First-principles data

crystal, system, method, remark, result
a free-standing (011) film of 8 cation layers cut from polar orthorhombic (Pca21) ZrO2, "polar axis c, with 2 H2O taken up on each face per 38 Å² cell", r2SCAN+rVV10, not checked against measurements; it may have no barrier to the lower form; only metastable, effective coordination number in cation layer 1 (counted from the polarization's positive face) 6.2; effective coordination number in cation layer 2 (counted from the polarization's positive face) 6.9; effective coordination number in cation layer 3 (counted from the polarization's positive face) 6.3; effective coordination number in cation layer 4 (counted from the polarization's positive face) 6.4; effective coordination number in cation layer 5 (counted from the polarization's positive face) 6.3; effective coordination number in cation layer 6 (counted from the polarization's positive face) 6.6
unsupported 3-cation-layer (001) slab cleaved from ferroelectric o-HfO₂ (Pca21), "polar axis along c, 1×2 supercell, 1 O²⁻ transferred from the negative to the positive surface per 52 Å²", r2SCAN+rVV10, not checked against measurements; it may have no barrier to the lower form; only metastable, effective coordination number in cation layer 1 (counted from the polarization's positive face) 4.8; effective coordination number in cation layer 2 (counted from the polarization's positive face) 6.5; effective coordination number in cation layer 3 (counted from the polarization's positive face) 5.1
a free-standing (110) film of 8 cation layers cut from polar orthorhombic (Pca21) Hf0.5Zr0.5O2, "polar axis c, Hf and Zr in alternate planes, with 4 H2O taken up on each face per 37 Å² cell", r2SCAN+rVV10, not checked against measurements, "effective coordination number in cation layer 1 (counted from the surface, mean of both faces) 6.7; effective coordination number in cation layer 2 (counted from the surface, mean of both faces) 6.5; effective coordination number in cation layer 3 (counted from the surface, mean of both faces) 6.8; effective coordination number in cation layer 4 (counted from the surface, mean of both faces) 6.7"